Relaxed structures from a DFT study of Ag on Ta's site at the 1/2⟨111⟩ screw dislocation in Ta (Im-3m)

They can include metastable forms and reference structures, such as a clean host or a free molecule. Learned potentials proposed many of the starting structures, and made any amorphous part.

The defect in the dipole's cell (AgTa404), relaxed in PBEsol with the first 222 atoms held:
405
Lattice="20.1175 -20.9409 1.3583 20.1175 20.9409 -1.3583 0 0 8.5265" pbc="T T T"
Ta 20.804 17.443 -1.094
Ta 11.43 10.471 -0.601
Ta 15.443 8.143 -0.408
Ta 23.48 12.792 -0.355
Ta 19.458 5.823 -0.274
Ta 19.456 10.471 -0.34
Ta 19.46 15.12 -0.248
Ta 6.075 5.815 -0.018
Ta 15.485 -1.178 0.117
Ta 10.098 3.543 0.249
Ta 4.705 -1.177 0.336
Ta 10.095 8.146 0.263
Ta 11.452 -3.509 0.509
Ta 14.115 5.815 0.529
Ta 14.104 10.471 0.475
Ta 26.17 12.791 0.496
Ta 11.443 -8.153 0.598
Ta 18.118 8.146 0.607
Ta 22.138 10.472 0.596
Ta 18.118 12.797 0.62
Ta 8.746 1.156 0.714
Ta 4.737 3.485 0.741
Ta 22.138 15.115 0.682
Ta 18.129 3.491 0.756
Ta 7.401 -5.836 0.891
Ta 14.124 1.143 0.868
Ta 18.154 -1.172 1.024
Ta 8.749 5.826 1.104
Ta 18.168 -5.827 1.238
Ta 3.366 -3.504 1.169
Ta 7.351 -1.213 1.179
Ta 22.187 -12.796 1.279
Ta 18.167 -10.471 1.303
Ta 22.187 -8.145 1.292
Ta 14.141 -3.52 1.258
Ta 26.201 -10.47 1.424
Ta 14.135 -8.151 1.41
Ta 12.771 8.145 1.365
Ta 3.385 1.16 1.489
Ta 12.771 3.489 1.484
Ta 16.779 10.472 1.513
Ta 10.095 -5.832 1.634
Ta 10.096 -1.192 1.639
Ta 16.785 5.818 1.579
Ta 20.797 8.15 1.568
Ta 20.796 12.794 1.581
Ta 24.825 15.109 1.56
Ta 20.804 17.443 1.748
Ta 16.803 1.158 1.829
Ta 7.421 3.49 1.853
Ta 6.049 -3.521 2.023
Ta 20.845 -15.119 2.147
Ta 16.823 -3.507 2.117
Ta 12.84 -1.213 2.105
Ta 20.849 -10.471 2.239
Ta 20.847 -5.822 2.173
Ta 11.442 5.825 2.249
Ta 11.43 10.471 2.241
Ta 24.862 -12.799 2.291
Ta 16.826 -8.151 2.261
Ta 2.035 -1.172 2.281
Ta 12.789 -5.837 2.379
Ta 6.066 1.143 2.444
Ta 15.443 8.143 2.435
Ta 28.875 -10.47 2.5
Ta 19.456 10.471 2.502
Ta 23.48 12.792 2.488
Ta 11.444 1.152 2.59
Ta 15.453 3.483 2.594
Ta 19.458 5.823 2.568
Ta 19.46 15.12 2.594
Ta 8.746 -8.153 2.663
Ta 8.739 -3.509 2.764
Ta 6.075 5.815 2.825
Ta 19.502 -3.498 3.03
Ta 15.485 -1.178 2.959
Ta 23.519 -15.124 3.134
Ta 10.098 3.543 3.091
Ta 10.095 8.146 3.105
Ta 19.509 -12.793 3.16
Ta 23.526 -10.471 3.228
Ta 19.508 -8.149 3.173
Ta 15.482 -5.833 3.197
Ta 4.705 -1.177 3.178
Ta 14.104 10.471 3.317
Ta 26.17 12.791 3.339
Ta 27.534 -12.796 3.361
Ta 11.443 -8.153 3.44
Ta 11.452 -3.509 3.352
Ta 14.115 5.815 3.371
Ta 18.118 8.146 3.449
Ta 22.138 10.472 3.438
Ta 18.118 12.796 3.462
Ta 22.138 15.115 3.524
Ta 8.746 1.156 3.556
Ta 4.737 3.485 3.583
Ta 18.129 3.491 3.598
Ta 7.401 -5.836 3.733
Ta 14.124 1.143 3.71
Ta 22.175 -17.45 3.944
Ta 18.154 -1.172 3.866
Ta 8.749 5.826 3.946
Ta 3.366 -3.504 4.011
Ta 7.351 -1.213 4.021
Ta 22.187 -12.796 4.121
Ta 18.167 -10.471 4.145
Ta 22.187 -8.145 4.134
Ta 18.168 -5.827 4.08
Ta 14.141 -3.52 4.1
Ta 12.771 8.145 4.207
Ta 26.201 -10.47 4.266
Ta 14.135 -8.151 4.252
Ta 3.385 1.16 4.331
Ta 12.771 3.489 4.326
Ta 16.785 5.818 4.422
Ta 20.797 8.15 4.41
Ta 16.779 10.472 4.355
Ta 20.796 12.794 4.423
Ta 24.825 15.109 4.402
Ta 10.095 -5.832 4.476
Ta 10.096 -1.192 4.481
Ta 20.804 17.443 4.59
Ta 16.803 1.158 4.671
Ta 7.421 3.49 4.695
Ta 6.049 -3.521 4.865
Ta 12.84 -1.213 4.947
Ta 20.845 -15.119 4.989
Ta 20.846 -5.822 5.015
Ta 16.823 -3.507 4.959
Ta 24.862 -12.799 5.134
Ta 20.849 -10.471 5.081
Ta 16.826 -8.151 5.103
Ta 2.035 -1.172 5.123
Ta 11.441 5.825 5.091
Ta 11.43 10.471 5.083
Ta 12.789 -5.837 5.221
Ta 28.875 -10.47 5.342
Ta 6.066 1.143 5.286
Ta 15.443 8.143 5.277
Ta 19.456 10.471 5.344
Ta 23.48 12.792 5.33
Ta 11.444 1.152 5.432
Ta 15.453 3.483 5.436
Ta 19.458 5.823 5.41
Ta 19.46 15.12 5.436
Ta 8.746 -8.153 5.505
Ta 8.739 -3.509 5.606
Ta 6.075 5.815 5.667
Ta 15.485 -1.178 5.801
Ta 19.502 -3.498 5.872
Ta 10.098 3.543 5.934
Ta 10.094 8.146 5.947
Ta 23.519 -15.124 5.976
Ta 19.509 -12.793 6.002
Ta 19.508 -8.149 6.015
Ta 15.482 -5.833 6.039
Ta 4.705 -1.177 6.02
Ta 23.526 -10.471 6.07
Ta 27.534 -12.796 6.204
Ta 11.452 -3.509 6.194
Ta 14.115 5.815 6.213
Ta 14.104 10.471 6.159
Ta 26.17 12.791 6.181
Ta 11.443 -8.153 6.282
Ta 18.118 8.146 6.291
Ta 22.138 10.472 6.28
Ta 18.118 12.796 6.304
Ta 8.746 1.156 6.398
Ta 4.736 3.485 6.425
Ta 18.129 3.491 6.441
Ta 22.138 15.115 6.365
Ta 7.401 -5.836 6.575
Ta 14.124 1.143 6.553
Ta 18.154 -1.172 6.708
Ta 22.175 -17.45 6.786
Ta 8.749 5.826 6.788
Ta 18.168 -5.827 6.922
Ta 3.366 -3.504 6.854
Ta 14.141 -3.52 6.942
Ta 7.351 -1.213 6.863
Ta 22.187 -12.796 6.963
Ta 18.167 -10.471 6.987
Ta 22.187 -8.145 6.976
Ta 12.771 8.145 7.049
Ta 26.201 -10.47 7.108
Ta 14.135 -8.151 7.094
Ta 3.385 1.16 7.173
Ta 12.771 3.489 7.168
Ta 16.779 10.472 7.197
Ta 24.825 15.109 7.244
Ta 10.095 -5.832 7.318
Ta 10.096 -1.192 7.323
Ta 16.785 5.818 7.263
Ta 20.797 8.15 7.252
Ta 20.796 12.794 7.264
Ta 16.803 1.158 7.513
Ta 7.421 3.49 7.536
Ta 6.049 -3.521 7.707
Ta 20.845 -15.119 7.831
Ta 16.823 -3.507 7.802
Ta 12.839 -1.213 7.789
Ta 20.849 -10.471 7.924
Ta 16.826 -8.151 7.946
Ta 20.847 -5.822 7.858
Ta 11.442 5.825 7.933
Ta 24.862 -12.799 7.976
Ta 2.035 -1.172 7.965
Ta 12.789 -5.837 8.063
Ta 6.066 1.143 8.128
Ta 28.875 -10.47 8.185
Ta 8.746 -8.153 8.347
Ta 11.444 1.152 8.274
Ta 15.453 3.483 8.277
Ta 8.739 -3.509 8.448
Ta 19.502 -3.498 8.715
Ta 23.519 -15.124 8.819
Ta 19.508 -12.793 8.845
Ta 23.526 -10.471 8.913
Ta 19.508 -8.149 8.858
Ta 15.482 -5.833 8.882
Ta 27.534 -12.796 9.046
Ta 22.175 -17.45 9.629
Ta 27.519 10.468 -0.53
Ta 23.483 8.15 -0.36
Ta 15.441 12.801 -0.394
Ta 23.479 3.511 -0.209
Ta 19.475 1.165 -0.064
Ta 34.257 3.508 -0.14
Ta 19.48 19.777 -0.012
Ta 23.497 -1.163 0.076
Ag 30.209 1.243 0.259
Ta 30.21 5.804 0.265
Ta 27.546 -3.471 0.409
Ta 36.926 -1.164 0.403
Ta 27.537 -8.139 0.534
Ta 26.176 8.148 0.49
Ta 32.976 1.211 0.688
Ta 26.165 3.506 0.655
Ta 22.138 5.829 0.665
Ta 31.555 -5.816 0.796
Ta 18.128 17.451 0.793
Ta 22.147 1.171 0.884
Ta 26.188 -1.133 1.035
Ta 32.896 5.819 0.995
Ta 22.176 -3.492 1.146
Ta 18.167 -15.113 1.213
Ta 35.564 -3.482 1.157
Ta 31.573 -1.139 1.177
Ta 28.865 8.148 1.302
Ta 14.13 -12.793 1.4
Ta 26.195 -5.809 1.367
Ta 28.832 3.515 1.414
Ta 12.77 12.798 1.38
Ta 24.822 5.833 1.548
Ta 24.826 10.47 1.48
Ta 10.094 -10.473 1.628
Ta 30.211 -8.141 1.636
Ta 35.617 1.18 1.553
Ta 16.786 15.124 1.607
Ta 30.226 -3.516 1.655
Ta 20.801 3.501 1.713
Ta 24.807 1.178 1.787
Ta 20.832 -19.777 1.907
Ta 34.23 -5.814 1.918
Ta 20.828 -1.166 1.966
Ta 31.564 3.498 1.977
Ta 16.825 -17.433 2.078
Ta 24.855 -3.48 2.148
Ta 31.557 8.143 2.077
Ta 28.854 -1.147 2.157
Ta 16.822 -12.793 2.25
Ta 24.865 -8.141 2.307
Ta 34.236 -1.137 2.274
Ta 27.516 10.471 2.312
Ta 12.786 -10.473 2.429
Ta 27.509 5.835 2.373
Ta 15.443 12.799 2.45
Ta 28.868 -5.815 2.49
Ta 38.272 1.172 2.455
Ta 23.481 8.153 2.482
Ta 23.475 3.51 2.633
Ta 27.409 1.2 2.682
Ta 34.252 3.517 2.701
Ta 19.477 1.164 2.778
Ta 19.481 19.775 2.83
Ta 32.891 -3.49 2.893
Ta 23.499 -1.159 2.92
Ta 19.503 -17.442 2.99
Ta 30.183 1.191 3.104
Ta 30.203 5.816 3.103
Ta 15.477 -15.111 3.171
Ta 23.523 -5.818 3.162
Ta 36.921 -1.161 3.243
Ta 15.478 -10.473 3.261
Ta 27.536 -3.482 3.26
Ta 26.173 8.15 3.335
Ta 27.537 -8.142 3.376
Ta 32.945 1.214 3.518
Ta 26.156 3.526 3.5
Ta 22.137 5.829 3.507
Ta 31.555 -5.819 3.637
Ta 18.128 17.451 3.636
Ta 22.146 1.173 3.725
Ta 32.904 5.838 3.844
Ta 26.178 -1.145 3.888
Ta 22.179 -3.49 3.988
Ta 35.569 -3.484 3.997
Ta 31.551 -1.138 4.012
Ta 18.165 -15.114 4.054
Ta 28.867 8.148 4.144
Ta 14.132 -12.792 4.239
Ta 26.195 -5.812 4.21
Ta 28.851 3.498 4.24
Ta 12.769 12.799 4.222
Ta 24.826 10.471 4.322
Ta 35.612 1.177 4.388
Ta 24.824 5.831 4.395
Ta 16.784 15.124 4.449
Ta 10.093 -10.474 4.47
Ta 30.211 -8.143 4.478
Ta 30.208 -3.533 4.492
Ta 24.809 1.178 4.64
Ta 20.8 3.501 4.556
Ta 20.831 -19.777 4.748
Ta 34.227 -5.813 4.76
Ta 20.825 -1.166 4.808
Ta 31.572 3.499 4.809
Ta 16.826 -17.433 4.921
Ta 31.556 8.148 4.919
Ta 24.854 -3.483 4.991
Ta 28.87 -1.134 5
Ta 16.824 -12.79 5.092
Ta 24.863 -8.143 5.149
Ta 34.245 -1.145 5.121
Ta 27.517 5.838 5.209
Ta 27.518 10.47 5.154
Ta 12.788 -10.471 5.271
Ta 28.866 -5.818 5.334
Ta 38.277 1.172 5.292
Ta 23.481 8.153 5.324
Ta 15.441 12.801 5.291
Ta 27.478 1.213 5.52
Ta 23.479 3.509 5.474
Ta 34.268 3.528 5.541
Ta 19.475 1.164 5.621
Ta 32.885 -3.485 5.726
Ta 19.478 19.775 5.672
Ta 19.505 -17.44 5.832
Ta 23.502 -1.16 5.763
Ta 30.238 1.191 5.938
Ta 15.482 -15.11 6.013
Ta 23.521 -5.818 6.004
Ta 30.218 5.816 5.954
Ta 15.48 -10.471 6.103
Ta 27.53 -3.488 6.094
Ta 36.925 -1.161 6.085
Ta 27.535 -8.143 6.219
Ta 26.174 8.149 6.177
Ta 26.17 3.514 6.341
Ta 22.139 5.829 6.349
Ta 33.013 1.201 6.355
Ta 31.553 -5.816 6.481
Ta 18.13 17.449 6.478
Ta 22.151 1.173 6.563
Ta 26.186 -1.137 6.735
Ta 32.913 5.834 6.68
Ta 22.178 -3.49 6.83
Ta 35.567 -3.481 6.842
Ta 18.168 -15.113 6.897
Ta 31.568 -1.153 6.853
Ta 28.865 8.144 6.986
Ta 14.133 -12.791 7.082
Ta 26.193 -5.813 7.053
Ta 28.857 3.497 7.073
Ta 12.769 12.801 7.064
Ta 35.615 1.176 7.241
Ta 24.827 5.831 7.236
Ta 24.827 10.469 7.164
Ta 10.095 -10.474 7.313
Ta 30.212 -8.141 7.32
Ta 30.19 -3.516 7.33
Ta 16.784 15.126 7.291
Ta 20.802 3.5 7.398
Ta 24.803 1.18 7.475
Ta 20.829 -19.778 7.591
Ta 34.227 -5.81 7.604
Ta 20.826 -1.165 7.65
Ta 31.588 3.514 7.635
Ta 16.829 -17.433 7.762
Ta 24.858 -3.481 7.832
Ta 28.849 -1.132 7.834
Ta 31.558 8.148 7.76
Ta 16.824 -12.79 7.935
Ta 24.865 -8.141 7.992
Ta 34.233 -1.135 7.973
Ta 12.789 -10.47 8.114
Ta 38.276 1.171 8.134
Ta 27.525 5.818 8.058
Ta 28.868 -5.816 8.175
Ta 27.444 1.21 8.351
Ta 32.875 -3.474 8.578
Ta 19.504 -17.441 8.675
Ta 23.523 -5.816 8.847
Ta 15.483 -15.108 8.859
Ta 15.48 -10.471 8.945

The defect in the dipole's cell (AgTa404), relaxed in PBEsol with the first 222 atoms held:
405
Lattice="20.1175 -20.9409 1.3583 20.1175 20.9409 -1.3583 0 0 8.5265" pbc="T T T"
Ta 11.43 10.471 -0.601
Ta 15.443 8.143 -0.408
Ta 23.479 8.151 -0.363
Ta 23.48 12.792 -0.355
Ta 19.458 5.823 -0.274
Ta 19.456 10.471 -0.34
Ta 19.476 1.164 -0.065
Ta 6.075 5.815 -0.018
Ta 15.485 -1.178 0.117
Ta 10.098 3.543 0.249
Ta 4.705 -1.177 0.336
Ta 10.095 8.146 0.263
Ta 11.452 -3.509 0.509
Ta 14.115 5.815 0.529
Ta 14.104 10.471 0.475
Ta 26.17 12.791 0.496
Ta 11.443 -8.153 0.598
Ta 18.118 8.146 0.607
Ta 22.138 10.472 0.596
Ta 8.746 1.156 0.714
Ta 4.737 3.485 0.741
Ta 22.137 5.828 0.661
Ta 22.138 15.115 0.682
Ta 18.129 3.491 0.756
Ta 7.401 -5.836 0.891
Ta 14.124 1.143 0.868
Ta 18.154 -1.172 1.024
Ta 22.176 -3.49 1.143
Ta 8.749 5.826 1.104
Ta 18.168 -5.827 1.238
Ta 3.366 -3.504 1.169
Ta 7.351 -1.213 1.179
Ta 22.187 -12.796 1.279
Ta 22.187 -8.145 1.292
Ta 14.141 -3.52 1.258
Ta 26.201 -10.47 1.424
Ta 14.135 -8.151 1.41
Ta 12.771 8.145 1.365
Ta 12.771 3.489 1.484
Ta 16.779 10.472 1.513
Ta 24.824 10.471 1.48
Ta 10.095 -5.832 1.634
Ta 10.096 -1.192 1.639
Ta 16.785 5.818 1.579
Ta 20.797 8.15 1.568
Ta 20.796 12.794 1.581
Ta 24.825 15.109 1.56
Ta 20.803 3.499 1.711
Ta 16.803 1.158 1.829
Ta 7.421 3.49 1.853
Ta 6.049 -3.521 2.023
Ta 20.829 -1.164 1.964
Ta 16.823 -3.507 2.117
Ta 12.84 -1.213 2.105
Ta 20.849 -10.471 2.239
Ta 20.847 -5.822 2.173
Ta 11.442 5.825 2.249
Ta 11.43 10.471 2.241
Ta 24.862 -12.799 2.291
Ta 16.826 -8.151 2.261
Ta 24.862 -8.143 2.306
Ta 12.789 -5.837 2.379
Ta 6.066 1.143 2.444
Ta 15.443 8.143 2.435
Ta 28.875 -10.47 2.5
Ta 23.479 8.151 2.48
Ta 19.456 10.471 2.502
Ta 23.48 12.792 2.488
Ta 11.444 1.152 2.59
Ta 15.453 3.483 2.594
Ta 19.458 5.823 2.568
Ta 8.746 -8.153 2.663
Ta 8.739 -3.509 2.764
Ta 19.476 1.164 2.777
Ta 6.075 5.815 2.825
Ta 19.502 -3.498 3.03
Ta 15.485 -1.178 2.959
Ta 23.519 -15.124 3.134
Ta 10.098 3.543 3.091
Ta 10.095 8.146 3.105
Ta 23.526 -10.471 3.228
Ta 19.508 -8.149 3.173
Ta 15.482 -5.833 3.197
Ta 23.52 -5.817 3.162
Ta 4.705 -1.177 3.178
Ta 14.104 10.471 3.317
Ta 26.17 12.791 3.339
Ta 27.534 -12.796 3.361
Ta 11.443 -8.153 3.44
Ta 11.452 -3.509 3.352
Ta 14.115 5.815 3.371
Ta 18.118 8.146 3.449
Ta 22.138 10.472 3.438
Ta 22.137 5.828 3.503
Ta 22.138 15.115 3.524
Ta 8.746 1.156 3.556
Ta 4.737 3.485 3.583
Ta 18.129 3.491 3.598
Ta 7.401 -5.836 3.733
Ta 14.124 1.143 3.71
Ta 18.154 -1.172 3.866
Ta 8.749 5.826 3.946
Ta 3.366 -3.504 4.011
Ta 22.176 -3.49 3.985
Ta 7.351 -1.213 4.021
Ta 22.187 -12.796 4.121
Ta 22.187 -8.145 4.134
Ta 18.168 -5.827 4.08
Ta 14.141 -3.52 4.1
Ta 12.771 8.145 4.207
Ta 26.201 -10.47 4.266
Ta 14.135 -8.151 4.252
Ta 12.771 3.489 4.326
Ta 24.824 10.471 4.322
Ta 16.785 5.818 4.422
Ta 20.797 8.15 4.41
Ta 16.779 10.472 4.355
Ta 20.796 12.794 4.423
Ta 24.825 15.109 4.402
Ta 10.095 -5.832 4.476
Ta 10.096 -1.192 4.481
Ta 20.803 3.499 4.553
Ta 16.803 1.158 4.671
Ta 7.421 3.49 4.695
Ta 20.829 -1.164 4.806
Ta 6.049 -3.521 4.865
Ta 12.84 -1.213 4.947
Ta 20.846 -5.822 5.015
Ta 16.823 -3.507 4.959
Ta 24.862 -12.799 5.134
Ta 20.849 -10.471 5.081
Ta 16.826 -8.151 5.103
Ta 24.862 -8.143 5.149
Ta 11.441 5.825 5.091
Ta 11.43 10.471 5.083
Ta 12.789 -5.837 5.221
Ta 28.875 -10.47 5.342
Ta 6.066 1.143 5.286
Ta 15.443 8.143 5.277
Ta 23.479 8.151 5.322
Ta 19.456 10.471 5.344
Ta 23.48 12.792 5.33
Ta 11.444 1.152 5.432
Ta 15.453 3.483 5.436
Ta 19.458 5.823 5.41
Ta 8.746 -8.153 5.505
Ta 8.739 -3.509 5.606
Ta 19.476 1.164 5.619
Ta 6.075 5.815 5.667
Ta 15.485 -1.178 5.801
Ta 19.502 -3.498 5.872
Ta 10.098 3.543 5.934
Ta 10.094 8.146 5.947
Ta 23.519 -15.124 5.976
Ta 19.508 -8.149 6.015
Ta 15.482 -5.833 6.039
Ta 23.52 -5.817 6.004
Ta 4.705 -1.177 6.02
Ta 23.526 -10.471 6.07
Ta 27.534 -12.796 6.204
Ta 11.452 -3.509 6.194
Ta 14.115 5.815 6.213
Ta 14.104 10.471 6.159
Ta 26.17 12.791 6.181
Ta 11.443 -8.153 6.282
Ta 22.137 5.828 6.345
Ta 18.118 8.146 6.291
Ta 22.138 10.472 6.28
Ta 8.746 1.156 6.398
Ta 4.736 3.485 6.425
Ta 18.129 3.491 6.441
Ta 22.138 15.115 6.365
Ta 7.401 -5.836 6.575
Ta 14.124 1.143 6.553
Ta 18.154 -1.172 6.708
Ta 22.176 -3.49 6.827
Ta 8.749 5.826 6.788
Ta 18.168 -5.827 6.922
Ta 3.366 -3.504 6.854
Ta 14.141 -3.52 6.942
Ta 7.351 -1.213 6.863
Ta 22.187 -12.796 6.963
Ta 22.187 -8.145 6.976
Ta 12.771 8.145 7.049
Ta 26.201 -10.47 7.108
Ta 14.135 -8.151 7.094
Ta 12.771 3.489 7.168
Ta 16.779 10.472 7.197
Ta 24.824 10.471 7.163
Ta 24.825 15.109 7.244
Ta 10.095 -5.832 7.318
Ta 10.096 -1.192 7.323
Ta 16.785 5.818 7.263
Ta 20.797 8.15 7.252
Ta 20.796 12.794 7.264
Ta 20.803 3.499 7.395
Ta 16.803 1.158 7.513
Ta 7.421 3.49 7.536
Ta 20.829 -1.164 7.649
Ta 6.049 -3.521 7.707
Ta 16.823 -3.507 7.802
Ta 12.839 -1.213 7.789
Ta 20.849 -10.471 7.924
Ta 16.826 -8.151 7.946
Ta 20.847 -5.822 7.858
Ta 11.442 5.825 7.933
Ta 24.862 -12.799 7.976
Ta 24.862 -8.143 7.991
Ta 12.789 -5.837 8.063
Ta 6.066 1.143 8.128
Ta 28.875 -10.47 8.185
Ta 8.746 -8.153 8.347
Ta 11.444 1.152 8.274
Ta 15.453 3.483 8.277
Ta 8.739 -3.509 8.448
Ta 19.502 -3.498 8.715
Ta 23.519 -15.124 8.819
Ta 23.52 -5.817 8.846
Ta 23.526 -10.471 8.913
Ta 19.508 -8.149 8.858
Ta 15.482 -5.833 8.882
Ta 27.534 -12.796 9.046
Ta 20.802 17.443 -1.099
Ta 27.518 10.469 -0.529
Ta 15.443 12.803 -0.397
Ta 19.457 15.123 -0.253
Ta 23.484 3.508 -0.215
Ta 34.308 3.585 -0.136
Ta 19.483 19.772 -0.016
Ta 30.225 5.808 0.288
Ta 27.54 -3.482 0.415
Ta 36.907 -1.145 0.392
Ta 30.211 1.21 0.389
Ta 27.535 -8.142 0.534
Ta 26.174 8.15 0.493
Ta 18.118 12.799 0.618
Ag 33.046 1.262 0.71
Ta 26.171 3.521 0.651
Ta 31.56 -5.819 0.784
Ta 18.12 17.458 0.787
Ta 22.153 1.172 0.876
Ta 26.19 -1.141 1.032
Ta 32.91 5.817 1.023
Ta 35.555 -3.459 1.136
Ta 31.577 -1.159 1.071
Ta 18.173 -15.111 1.218
Ta 18.168 -10.47 1.303
Ta 28.869 8.149 1.306
Ta 14.133 -12.782 1.408
Ta 26.194 -5.811 1.369
Ta 28.859 3.508 1.43
Ta 12.771 12.799 1.373
Ta 3.387 1.16 1.488
Ta 24.824 5.834 1.548
Ta 10.095 -10.474 1.633
Ta 30.213 -8.143 1.633
Ta 30.218 -3.528 1.643
Ta 35.682 1.189 1.572
Ta 16.784 15.128 1.598
Ta 20.801 17.443 1.743
Ta 24.821 1.179 1.788
Ta 20.833 -19.779 1.901
Ta 34.232 -5.806 1.905
Ta 31.56 3.481 2.034
Ta 16.828 -17.433 2.086
Ta 20.847 -15.119 2.147
Ta 24.854 -3.483 2.147
Ta 28.89 -1.144 2.146
Ta 31.56 8.147 2.087
Ta 16.825 -12.787 2.259
Ta 2.036 -1.173 2.278
Ta 34.236 -1.119 2.262
Ta 27.518 10.47 2.313
Ta 12.789 -10.472 2.433
Ta 27.519 5.837 2.372
Ta 15.443 12.801 2.444
Ta 28.87 -5.818 2.486
Ta 38.297 1.172 2.465
Ta 27.449 1.212 2.641
Ta 23.48 3.51 2.626
Ta 19.458 15.121 2.59
Ta 34.277 3.533 2.729
Ta 32.895 -3.476 2.849
Ta 19.475 19.772 2.828
Ta 23.502 -1.16 2.913
Ta 19.508 -17.438 2.992
Ta 30.21 5.828 3.133
Ta 15.477 -15.111 3.177
Ta 19.51 -12.793 3.162
Ta 36.903 -1.145 3.226
Ta 15.479 -10.47 3.263
Ta 27.537 -3.485 3.254
Ta 30.116 1.195 3.253
Ta 26.171 8.152 3.335
Ta 27.535 -8.142 3.375
Ta 32.913 1.219 3.545
Ta 26.16 3.525 3.495
Ta 18.118 12.797 3.46
Ta 31.558 -5.824 3.625
Ta 18.121 17.456 3.63
Ta 22.152 1.172 3.718
Ta 22.177 -17.45 3.944
Ta 31.54 -1.178 3.908
Ta 26.177 -1.146 3.874
Ta 32.901 5.818 3.861
Ta 35.569 -3.485 3.983
Ta 18.167 -15.114 4.06
Ta 18.166 -10.473 4.146
Ta 26.191 -5.816 4.21
Ta 28.866 8.152 4.151
Ta 12.771 12.794 4.215
Ta 14.132 -12.793 4.251
Ta 3.386 1.16 4.329
Ta 28.841 3.526 4.274
Ta 35.576 1.181 4.388
Ta 24.821 5.835 4.391
Ta 16.786 15.128 4.44
Ta 10.093 -10.471 4.474
Ta 30.212 -8.148 4.474
Ta 30.206 -3.542 4.483
Ta 24.817 1.181 4.632
Ta 20.799 17.443 4.585
Ta 20.831 -19.78 4.75
Ta 34.23 -5.814 4.745
Ta 16.82 -17.442 4.929
Ta 31.554 3.488 4.874
Ta 31.56 8.144 4.928
Ta 20.845 -15.12 4.989
Ta 24.851 -3.484 4.99
Ta 28.852 -1.157 4.995
Ta 16.822 -12.792 5.099
Ta 2.036 -1.174 5.122
Ta 34.217 -1.142 5.083
Ta 27.516 5.837 5.217
Ta 27.517 10.471 5.155
Ta 12.787 -10.475 5.276
Ta 28.864 -5.827 5.326
Ta 38.277 1.168 5.299
Ta 15.443 12.8 5.287
Ta 19.459 15.119 5.433
Ta 27.463 1.212 5.485
Ta 23.479 3.509 5.47
Ta 34.248 3.497 5.573
Ta 32.894 -3.506 5.691
Ta 19.473 19.777 5.668
Ta 19.498 -17.443 5.837
Ta 23.5 -1.157 5.756
Ta 15.48 -15.102 6.025
Ta 19.509 -12.792 6.003
Ta 30.208 5.833 5.967
Ta 15.48 -10.469 6.104
Ta 27.529 -3.49 6.098
Ta 36.902 -1.153 6.079
Ta 30.172 1.187 6.077
Ta 27.535 -8.143 6.218
Ta 26.172 8.151 6.178
Ta 26.166 3.522 6.338
Ta 18.117 12.798 6.302
Ta 32.935 1.176 6.402
Ta 31.558 -5.83 6.467
Ta 18.124 17.455 6.471
Ta 22.154 1.172 6.561
Ta 31.515 -1.234 6.732
Ta 26.185 -1.141 6.719
Ta 32.906 5.813 6.715
Ta 22.176 -17.451 6.785
Ta 35.565 -3.483 6.817
Ta 18.165 -15.117 6.899
Ta 18.167 -10.471 6.988
Ta 28.865 8.152 6.993
Ta 14.13 -12.789 7.09
Ta 26.19 -5.813 7.053
Ta 28.868 3.513 7.116
Ta 12.772 12.797 7.059
Ta 3.383 1.159 7.172
Ta 35.617 1.189 7.232
Ta 24.825 5.833 7.233
Ta 10.094 -10.472 7.317
Ta 30.212 -8.148 7.318
Ta 30.198 -3.557 7.327
Ta 16.785 15.133 7.285
Ta 24.829 1.181 7.472
Ta 20.827 -19.779 7.589
Ta 34.232 -5.812 7.591
Ta 31.582 3.491 7.693
Ta 16.816 -17.435 7.77
Ta 20.845 -15.12 7.831
Ta 24.853 -3.482 7.832
Ta 28.881 -1.131 7.846
Ta 31.56 8.141 7.771
Ta 16.823 -12.789 7.937
Ta 34.215 -1.135 7.921
Ta 2.035 -1.174 7.963
Ta 12.787 -10.474 8.118
Ta 38.266 1.17 8.146
Ta 27.524 5.835 8.058
Ta 28.864 -5.825 8.171
Ta 27.483 1.214 8.325
Ta 32.886 -3.483 8.534
Ta 23.506 -1.157 8.596
Ta 19.502 -17.442 8.677
Ta 19.509 -12.792 8.846
Ta 15.492 -15.087 8.858
Ta 15.481 -10.469 8.948
Ta 22.176 -17.45 9.628
